Simulation summary

Within r²SCAN molecular dynamics, the recoil ejection of HfCl4 from the surface of m-HfO<sub>2</sub>(001), bare and reconstructed, then with O replaced by 2 Cl at 5.7 per nm² (HfCl<sub>4</sub> (bridging ligands included) given a 6.713 eV kick normal to and out of the surface, 2 Hf-O and 3 Cl-Hf bonds to the surface, Hf lying 2.26 Å below the top atom, 1.06 nm² lateral cell, 0 K, one MD run) (remark: may be off, as the trajectory didn't conserve energy well) is found to have a largest displacement in the slab (as the HfCl4 comes clear) of 2.47 Å. Within r²SCAN molecular dynamics, the recoil ejection of AlF from the surface of surface obtained by adding 8.9 F atoms per nm² to bare Al(110) (kick along the outward normal to the group AlF as a whole, which has 4 Al-F and 1 Al-Al bonds to the surface and whose Al lies 1.43 Å below the highest atom, 0.90 nm² cell at 0 K, one trajectory after a recoil of 11.63 eV) is found to have a largest displacement in the slab (as the AlF comes clear) of 5.55 Å.